First-principles data

Q: What does HSE06 hybrid DFT give for a (100) surface slab of potassium manganese fluoride (~9 Å thick) (remark: not the ground state)?
A: The highest spin moment of any atom is 4.446 Bohr magnetons.

Task: estimate the MACE-MPA-0 (machine-learned potential) result for Hf3W3C4Si2 in P3m1.
Answer: elastic stiffness constant C44 142.6 GPa and Poisson's ratio (Voigt–Reuss–Hill average) 0.280

Q: What does DFT (PBEsol) give for Y2MnZrS6 in R3, No. 146?
A: The highest spin moment of any atom is 4.157 Bohr magnetons.

Q: What does BLYP give for the (110) surface of IrGaGe2 in Cmcm (3.6 Å film)?
A: The E_vac − EF is 3.93 eV.

Q: What does HSE06 hybrid DFT give for a neutral vacant P site (next to 2 Os and 2 P) in alpha-osmium tetraphosphide (P-rich limit, 30-atom supercell) (remark: doubtful: it includes the strain energy of another functional's geometry)?
A: The E_f is 3.99 eV.

Q: What does r2SCAN meta-GGA give for a neutral vacant La site in LaLuAl2O6 in Imm2, No. 44 (40-atom simulation cell)?
A: The average outward relaxation of the first-neighbor shell around the defect is 0.056 Å and the maximum atomic displacement in the host lattice is 0.098 Å.

Task: estimate the r2SCAN meta-GGA result for a neutral vacant Y site in YRu2GeP in I4mm, No. 107 (25-atom simulation cell).
Answer: electronic DOS in a window of about ±0.4 eV centered on the Fermi energy 0.409 states/eV per atom

Task: estimate the SCAN+rVV10 result for the HgGeSe(100) surface in P21/m, No. 11 (15.7 Å thick layer) (remark: doubtful: it includes the strain energy of another functional's geometry).
Answer: surface energy per unit area 0.32 J m-2